First-principles data

When Br on C's site in 3C-SiC in F-43m (charge +3, no free-carrier scattering, 1e20 defects/cm³) is calculated with HSE06 (partly with r2SCAN force constants) + T-matrix and Boltzmann transport (remark: the same calculation in r2SCAN missed its lab check on dopants that give free carriers; from a small supercell, whose images affect the defect strongly), the average inverse relaxation time for phonon-defect scattering at 2 THz (mass term only) is 0.45 ns⁻¹, the average inverse relaxation time for phonon-defect scattering at 3 THz (mass term only) is 3.1 ns⁻¹, the average inverse relaxation time for phonon-defect scattering at 4 THz (mass term only) is 16 ns⁻¹, the average inverse relaxation time for phonon-defect scattering at 6 THz (mass term only) is 250 ns⁻¹, the average inverse relaxation time for phonon-defect scattering at 8 THz (mass term only) is 110 ns⁻¹ and the average inverse relaxation time for phonon-defect scattering at 12 THz (mass term only) is 61 ns⁻¹.